Calculated properties

formula	case	functional	remark	result
Ba-substituted perovskite SrTiO₃ (1 Ba on Sr sites per 4 formula units)	(001) film clamped to the lattice of SrVO3, space group Cmm2, pseudocubic axes a ≤ b	PBEsol on r2SCAN+rVV10 geometries	not checked against measurements; for one orientation of the dopants	site-averaged aa component of the Ti Born effective charge tensor 7.18 e; mean Born effective charge Z*bb of Ti 7.07 e; average Born effective charge of Ti along the c axis 5.41 e; site-averaged aa component of the O Born effective charge tensor -3.26 e; mean Born effective charge Z*bb of O -3.22 e; average Born effective charge of O along the c axis -2.71 e
rutile-structured TiO₂ with 1 magnesium substituted for titanium and 1 missing oxygen atom per 16 formula units	lowest-energy arrangement identified, zero stress, space group Cm (No. 8), axes of the ideal rutile cell with a ≤ b	PBEsol on r2SCAN+rVV10 geometries	not checked against measurements	site-averaged aa component of the Ti Born effective charge tensor 5.82 e; mean Born effective charge Z*bb of Ti 5.82 e; average Born effective charge of Ti along the c axis 7.18 e; site-averaged aa component of the Mg Born effective charge tensor 2.45 e; mean Born effective charge Z*bb of Mg 2.45 e; average Born effective charge of Mg along the c axis 2.34 e
rutile-phase TiO₂	(001) thin film strained to match RuO₂ in plane, space group P42/mnm, a ≤ b in the ideal rutile setting	PBEsol on r2SCAN+rVV10 geometries	not checked against measurements	site-averaged aa component of the Ti Born effective charge tensor 6.56 e; mean Born effective charge Z*bb of Ti 6.56 e; average Born effective charge of Ti along the c axis 7.50 e; site-averaged aa component of the O Born effective charge tensor -3.28 e; mean Born effective charge Z*bb of O -3.28 e; average Born effective charge of O along the c axis -3.75 e
rutile TiO2 with 1 S for O in 8 formula units	stress-free, space group Cm, the ideal rutile cell's axes a ≤ b	PBEsol on r2SCAN+rVV10 geometries	not checked against measurements	site-averaged aa component of the Ti Born effective charge tensor 5.60 e; mean Born effective charge Z*bb of Ti 5.57 e; average Born effective charge of Ti along the c axis 7.35 e; site-averaged aa component of the O Born effective charge tensor -2.85 e; mean Born effective charge Z*bb of O -2.81 e; average Born effective charge of O along the c axis -3.74 e
8-formula-unit anatase TiO₂ cell containing 1 La_Ti and 1 F_O	most stable configuration found, fully relaxed cell, Cm symmetry, parent anatase axes a ≤ b	PBEsol on r2SCAN+rVV10 geometries	not checked against measurements; functionals give different space groups	site-averaged aa component of the Ti Born effective charge tensor 5.91 e; mean Born effective charge Z*bb of Ti 6.39 e; average Born effective charge of Ti along the c axis 5.54 e; site-averaged aa component of the La Born effective charge tensor 3.62 e; mean Born effective charge Z*bb of La 4.57 e; average Born effective charge of La along the c axis 4.87 e
TiO₂ (rutile phase, 8-f.u. supercell, 5 Ti replaced with Zr)	one fully relaxed SQS cell, Imm2, axes of the ideal rutile cell, a ≤ b	PBEsol on r2SCAN+rVV10 geometries	not checked against measurements	site-averaged aa component of the Ti Born effective charge tensor 5.38 e; mean Born effective charge Z*bb of Ti 5.38 e; average Born effective charge of Ti along the c axis 6.73 e; site-averaged aa component of the Zr Born effective charge tensor 5.73 e; mean Born effective charge Z*bb of Zr 5.73 e; average Born effective charge of Zr along the c axis 6.76 e
(001) SrTiO₃/LaAlO₃ perovskite SL	2/2 cation-layer repeat, stress σ = 0, SG P4bm, axes apc ≤ bpc	PBEsol on r2SCAN+rVV10 geometries	not checked against measurements	site-averaged aa component of the Ti Born effective charge tensor 6.92 e; mean Born effective charge Z*bb of Ti 6.92 e; average Born effective charge of Ti along the c axis 5.30 e; site-averaged aa component of the Al Born effective charge tensor 2.94 e; mean Born effective charge Z*bb of Al 2.94 e; average Born effective charge of Al along the c axis 3.49 e
rutile-phase TiO₂	(001)-oriented film under 0% epitaxial strain, P42/mnm symmetry, axes of the ideal rutile cell, a ≤ b	PBEsol on r2SCAN+rVV10 geometries	not checked against measurements	site-averaged aa component of the Ti Born effective charge tensor 6.29 e; mean Born effective charge Z*bb of Ti 6.29 e; average Born effective charge of Ti along the c axis 7.65 e; site-averaged aa component of the O Born effective charge tensor -3.14 e; mean Born effective charge Z*bb of O -3.14 e; average Born effective charge of O along the c axis -3.83 e